First-principles data

| Formula | Space group | System | Method | Remark | Result |
|---|---|---|---|---|---|
| Mo | Im-3m | Hf on Mo's site | RPBE on r²SCAN geometries | not checked against measurements | E_sol(Hf) vs. bulk Hf -0.32 eV |
| RuSi (ruthenium silicide) | No. 221 | V_Ru–B complex, B next to 2 Si and 4 Ru, host Si displaced off the lattice sites, including the vacancy's formation, B taken from B2H6 with release of H2, removed Ru referred to the pure element | RPBE on rescaled r²SCAN geometries | not checked against measurements | dissolution energy neglecting zero-point vibrations 3.87 eV; energy of solution corrected for zero-point vibrations using r2SCAN frequencies 3.57 eV |
| interstitial Ru in amorphous Nb2O5 | - | charge state q = +4, electron chemical potential at midgap, average over the cells' most stable sites | r2SCAN | not checked against measurements; a learned potential made the glass; the glass settled further in some cells | incorporation energy with respect to bulk Ru -0.17 eV; E_sol (ref. free Ru atom) -6.44 eV |
| Ti2N (titanium nitride) | No. 136 | tungsten dopant on a titanium site | PBEsol on r²SCAN geometries | not checked against measurements | solution energy of W relative to bulk W and bulk Ti 1.45 eV |
| CoSi (cobalt silicide) | No. 198 | V_Co–O complex, O with 2 Si and 1 Co neighbors, incl. vacancy formation, μ_O from H2O with H2 released, μ_Co from pure Co | RPBE on rescaled r²SCAN geometries | not checked against measurements | dissolution energy neglecting zero-point vibrations 3.61 eV; energy of solution corrected for zero-point vibrations using r2SCAN frequencies 3.41 eV |
| CuAl2 intermetallic | No. 140 | zinc dopant on a copper site | r2SCAN | not checked against measurements | solution energy of Zn relative to bulk Zn and bulk Cu 0.61 eV |
| ZrN (zirconium nitride) | No. 225 | V_N–C complex, 6-fold Zr-coordinated C, relative to the defect-free host, chemical potentials of diamond and pure N | r²SCAN+rVV10 on rescaled r²SCAN geometries | not checked against measurements | dissolution energy neglecting zero-point vibrations 1.55 eV |
| interstitial Nb in amorphous TiN | - | initial guess: largest voids, structure relaxed, mean across sites | RPBE on r²SCAN geometries | not checked against measurements; a learned potential made the glass; the glass settled further at some sites | incorporation energy with respect to bulk Nb -0.04 eV |
| IrSi | Pnma | O trapped at a vacancy of Si, O next to 2 Si and 1 Ir, including the vacancy's formation, O taken from H2O with release of H2, removed Si referred to the pure element | RPBE on rescaled r²SCAN geometries | not checked against measurements | dissolution energy neglecting zero-point vibrations 4.90 eV; energy of solution corrected for zero-point vibrations using r2SCAN frequencies 4.68 eV |
| TiAl3 intermetallic | No. 139 | tungsten dopant on a titanium site, chemical potentials bounded by the elemental phases or spontaneous vacancy formation, competing compounds not considered | PBEsol on r²SCAN geometries | not checked against measurements | heat of solution of bulk tungsten at the Ti-rich limit 0.73 eV; heat of solution of bulk tungsten at the Al-rich limit -0.88 eV |
| Al3Sc intermetallic | No. 221 | molybdenum dopant on a scandium site, chemical potentials bounded by the elemental phases or spontaneous vacancy formation, competing compounds not considered | r2SCAN | not checked against measurements | heat of solution of bulk molybdenum at the Al-rich limit -0.32 eV; heat of solution of bulk molybdenum at the Sc-rich limit 1.64 eV |
| TiSi (titanium silicide) | No. 62 | V_Si–O complex, O neighboring 5 Ti, incl. Si vacancy formation, μ_O from O2(g), μ_Si from pure Si | RPBE on rescaled r²SCAN geometries | not checked against measurements | dissolution energy neglecting zero-point vibrations -1.23 eV; energy of solution corrected for zero-point vibrations using r2SCAN frequencies -1.21 eV |